- an O vacancy with 2 N in place of 2 O beside it near the interface of amorphous HfO2 on amorphous SiO2, 0.3 Å into the amorphous HfO2 from interface 1: TASK (remark: one site in one model; a metastable level in HSE06; involves a charge at which two N have bonded as N2 or its anion; a nearby site is lower; a lower state of another sort isn't counted; includes a wider rearrangement of the stack; its depth differs with its charge; the same calculation in HSE06 missed its lab check) Fermi level above the amorphous HfO2 VBM at which charge states +3 and +2 have equal formation energy 0.70 eV
- interstitial O near the interface of amorphous HfO2 on amorphous Al2O3, 4.9 Å into the amorphous Al2O3 from interface 1, bonded to 2 Al + 1 O at charge 0, bonded to 3 Al at charge -2: HSE06 (remark: one site in one model; a metastable level; the defect moves or rebonds away from this site; not converged with the cell's size; its depth differs with its charge; this method missed its lab check) Fermi level above the amorphous HfO2 VBM at which charge states 0 and -1 have equal formation energy 2.39 eV, E_c − E(0/-1), amorphous HfO2 3.16 eV, Fermi level above the amorphous Al2O3 VBM at which charge states 0 and -1 have equal formation energy 2.36 eV, E_c − E(0/-1), amorphous Al2O3 3.08 eV, Fermi level above the amorphous HfO2 VBM at which charge states -1 and -2 have equal formation energy 1.86 eV, E_c − E(-1/-2), amorphous HfO2 3.69 eV